Computed values

Tl3VSe4 [I-43m]; r2SCAN; E_form: -0.66 eV per atom
cubic Ru4Sc3Zr [Im-3m, no. 229]; PET-OMAD-S (machine-learned potential); E_form: -0.58 eV per atom
WMoGe2Si2 [P4/mmm]; PBE; E_form: -0.21 eV per atom
hexagonal Al5Mo [P6322, no. 182]; WC; E_form: -0.24 eV per atom
AlTi2C MAX phase; PBEsol; E_form: -0.77 eV per atom
HfWTiC [P-6m2]; r2SCAN; E_form: -0.25 eV per atom
rhombohedral YKS2 [R-3m, no. 166]; PET-OMat-S (machine-learned potential); E_form: -1.91 eV per atom
tetragonal Al2GaP2As [I-4m2, no. 119]; SCAN; E_form: -0.59 eV per atom